Calculations on InSrAs in P3m1, trigonal with r²SCAN with spin–orbit coupling yield a valence spin splitting of 42 meV and a conduction spin splitting of 27 meV.
With r²SCAN with spin–orbit coupling, we obtain for Bi2ZnK4 in C2221, orthorhombic a valence spin splitting of 7 meV, a valence spin splitting coefficient α of 0.12 eV Å and a conduction spin splitting of 0.00 meV.
Calculations on RbKCaCl4 in I4mm with r²SCAN with spin–orbit coupling yield a valence spin splitting of 0.00 meV and a conduction spin splitting of 0.00 meV.
Calculations on Cs3SbF6 in R3, rhombohedral with r²SCAN with spin–orbit coupling yield a valence spin splitting of 0.00 meV and a conduction spin splitting of 62 meV.
With r²SCAN with spin–orbit coupling, we obtain for Ti2ON2 in P1 a valence spin splitting of 8 meV and a conduction spin splitting of 0.00 meV.
Calculations on LaH2Br in R-3m, rhombohedral with r²SCAN with spin–orbit coupling yield a valence spin splitting of 0.00 meV, a valence spin splitting coefficient α of 0.00 eV Å, a conduction spin splitting of 0.00 meV and a conduction spin splitting coefficient α of 0.00 eV Å.
Calculations on BaSe2F10 in C2/c with r²SCAN with spin–orbit coupling yield a valence spin splitting of 0.00 meV, a valence spin splitting coefficient α of 0.00 eV Å, a conduction spin splitting of 0.00 meV and a conduction spin splitting coefficient α of 0.00 eV Å.
With r²SCAN with spin–orbit coupling, we obtain for Ba4TeSeS2 in P2/m a valence spin splitting of 0.00 meV, a valence spin splitting coefficient α of 0.00 eV Å, a conduction spin splitting of 0.00 meV and a conduction spin splitting coefficient α of 0.00 eV Å.
Calculations on RaSeO3 in P21/m, monoclinic with r²SCAN with spin–orbit coupling yield a valence spin splitting of 0.00 meV, a valence spin splitting coefficient α of 0.00 eV Å, a conduction spin splitting of 0.00 meV and a conduction spin splitting coefficient α of 0.00 eV Å.
With r²SCAN with spin–orbit coupling, we obtain for C11H12O5 in P-1, triclinic a valence spin splitting of 0.00 meV, a valence spin splitting coefficient α of 0.00 eV Å, a conduction spin splitting of 0.00 meV and a conduction spin splitting coefficient α of 0.00 eV Å.
With r²SCAN with spin–orbit coupling, we obtain for K6Br3Cl2F in C2/m a valence spin splitting of 0.00 meV, a valence spin splitting coefficient α of 0.00 eV Å, a conduction spin splitting of 0.00 meV and a conduction spin splitting coefficient α of 0.00 eV Å.
With r²SCAN with spin–orbit coupling, we obtain for CeLi2Rb2S4 in C2/m, monoclinic a valence spin splitting of 0.00 meV, a valence spin splitting coefficient α of 0.00 eV Å, a conduction spin splitting of 0.00 meV and a conduction spin splitting coefficient α of 0.00 eV Å.